DFT results

PtNiS<sub>2</sub> (space group R3m, rhombohedral) by rev-vdW-DF2 => unit cell dimension a 3.501 Å, unit cell dimension c 18.41 Å
BaSrZr2O6 (space group I-42m), (100) surface, 5.9 Å film by PBE => electron affinity (EA) 1.43 eV
cristobalite-type GeO<sub>2</sub> (space group P4<sub>1</sub>2<sub>1</sub>2, tetragonal) by r2SCAN => calculated electronic band gap 3.83 eV; vs expt.: GeO2 (amorphous): optical gap = 5.63 eV
LaCd, film, in (110) orientation,, ~11 Å thick by AM05 => workfunction 2.20 eV
defect chalcopyrite CdIn<sub>2</sub>Te<sub>4</sub> (space group I-4, tetragonal) by r2SCAN (remark: doubtful: it includes the strain energy of another functional's geometry) => formation energy per atom -0.50 eV/atom
(11-20) TiTaCN surface (space group R3m, rhombohedral), 9.2 Å slab by LDA (remark: doubtful: it includes the strain energy of another functional's geometry) => surface energy per unit area 3.38 J/m2
ZnWO4 (space group P2/c), neutral W vacancy, 24-atom cell by HSEsol => calculated widest band gap in the vicinity of the Fermi level 1.345 eV, calculated energy gap between occupied and unoccupied states 0.000 eV, net spin magnetic moment per cell 6 Bohr magnetons, highest spin magnetic moment among all atomic sites 1.089 Bohr magnetons
(11-20) Ti<sub>2</sub>InC MAX phase surface, 6.2 Å slab by PET-MAD-S 1.6 (machine-learned potential) => surface energy per unit area 2.32 J/m2
Bi<sub>5</sub>SbSeTe<sub>8</sub>, neutral Se-on-Te antisite defect (site 3 of 8) in a sheet, 30-atom cell, chemical potentials of the pure elements by PET-MAD-S 1.6 (machine-learned potential) => formation energy E<sub>f</sub> -0.28 eV
ScPO<sub>4</sub> (space group I-4, tetragonal) by PBE => calculated E<sub>g</sub> (direct) 5.189 eV
InAlO<sub>3</sub> (space group R32, rhombohedral) by HSE06 => calculated widest band gap in the vicinity of the Fermi level 4.217 eV, calculated energy gap between occupied and unoccupied states 4.217 eV
Cd<sub>3</sub>HgTe<sub>4</sub> (space group P-43m, cubic), S substituting for Te, substituted fraction x = 1/16 by MACE-MPA-0 (machine-learned potential) => substitutional energy -0.04 eV